Simulation summary

We ran DFT-PBE on AlB2LuO6 (space group #15) and found that its calculated direct gap E_g^dir is 6.19 eV.
We ran DFT-HSE06 on CsO6Ta2Tl (space group #74) and found that its calculated direct gap E_g^dir is 2.38 eV.
We ran DFT-HSE06 on LiBeBO3 (space group C2221) and found that its calculated direct gap E_g^dir is 8.83 eV.
When Br3GeRb (space group #19) is calculated with DFT-HSE06, the calculated direct gap E_g^dir is 3.87 eV.
When Ba2ZnSe3 (space group Pnma) is calculated with HSEsol, the calculated direct gap E_g^dir is 2.49 eV, the density is 5.52 g/cm³ and the E_hull (compound itself excluded from the hull) is -12 meV atom⁻¹.
When ordered CsGe0.5Si0.5 (space group #111) is calculated with DFT-HSE06, the calculated direct gap E_g^dir is 0.84 eV.
We ran DFT-PBE on PtTe2Y2 (space group #164) and found that its calculated direct gap E_g^dir is 0.89 eV.
When N2SnSr (space group #61) is calculated with DFT-HSE06, the calculated direct gap E_g^dir is 2.28 eV.